Simulation summary

keatite (silicon dioxide) by MPB, on r²SCAN with the gap of HSE06 -> min. wavelength for anomalous dispersion (negative β2) in a waveguide 864 nm